DFT results

surface-bound CH2NH on aluminum-terminated θ-CuAl2(001) by rev-vdW-DF2 -> shortest C–Al bond length between adsorbate and surface 2.03 Å, shortest N–Al bond length between adsorbate and surface 1.97 Å, length of the C–H bond in the adsorbed state 1.10 Å, length of the C–N bond in the adsorbed state 1.51 Å, length of the N–H bond in the adsorbed state 1.03 Å
adsorbed CH3NCCH on Al-terminated RuAl(100) by rev-vdW-DF2 -> shortest C–Al bond length between adsorbate and surface 2.10 Å, shortest C–Ru bond length between adsorbate and surface 2.15 Å, shortest N–Al bond length between adsorbate and surface 2.07 Å, length of the C–H bond in the adsorbed state 1.10 Å, C–C bond length in the adsorbate 1.40 Å, longest C–N bond in the adsorbed species 1.47 Å